At the PBEsol level, a Sc substitutional on Hf in ordered Hf0.25Zr0.75Bi (Pmmn, orthorhombic) (sublattice concentration 1/4) shows a N(E) within ~0.4 eV of E_F of 0.598 states/eV per atom. At the HSE06 level, Pt substituting for Cu in Nb3Mo3CuAl (R3) (1 in 4) shows a N(E) within ~0.4 eV of E_F of 0.738 states/eV per atom. At the r2SCAN+SOC level, Heusler FeCo2Ge (Fm-3m) (remark: doubtful: the average over energy may be far from the value at the Fermi level itself, and can even change the other way) shows a N(E) within ~0.4 eV of E_F of 0.265 states/eV per atom. According to HSE06, Na substituting for Zr (site 1 of 4) in Zr5Te6 (P-3m1) (1 in 15) has a N(E) within ~0.4 eV of E_F of 0.479 states/eV per atom. According to PBEsol, Mg substituting for Sc in ScRhPt2 (P4/mmm) (1 in 8) has a N(E) within ~0.4 eV of E_F of 0.788 states/eV per atom. According to PBEsol, the neutral Nb vacancy (next to 4 Mo and 4 Nb) in ordered NbW0.5Mo0.5 (F-43m, cubic) (supercell of 32 atoms) has a N(E) within ~0.4 eV of E_F of 0.735 states/eV per atom. At the r2SCAN+D3(BJ)-ATM level, a Sn substitutional on Al in SrAlSi2 (P-3m1, trigonal) (dopant: Sn, 25%) shows a N(E) within ~0.4 eV of E_F of 0.263 states/eV per atom. According to r2SCAN+SOC, Fe substituting for Si (6-fold site) in Pt2Si3 (P63/mmc) (16.7% Fe) has a N(E) within ~0.4 eV of E_F of 0.348 states/eV per atom, a total magnetic moment per cell of 3.127 Bohr magnetons, a largest single-site spin moment (m_max) of 3.270 Bohr magnetons and a magnitude of the largest atomic orbital magnetic moment of 0.097 Bohr magnetons.